DFT (r2SCAN) gives an O atom (bonded to 2 Ga and 1 Zn; 3.29 Å from the defect) at interstitial H (charge -1; as a hydroxyl; nearest metals Zn at 2.3 Å, Zn at 2.4 Å, Ga at 3.0 Å, In at 3.0 Å and Zn at 3.0 Å) in low-density a-InGaZnO4 (ρ = 5.53 g/cm³) (remark: such values missed their lab check; a learned potential made the glass; metals trap two of the electrons, and in HSE06 such forms are almost never as stable as charge +1; includes a lasting rearrangement of the glass) a quadrupole coupling C_Q of ¹⁷O of 5.66 MHz and a field-gradient asymmetry η of 0.26.